Calculated properties

According to r2SCAN, Ag$_5$Zn$_2$Ga$_4$ [C2/m] has a Ga 4p orbital occupancy per atom of 2.5 and an occupied Ga 4p band center relative to the Fermi level of -3.80 eV.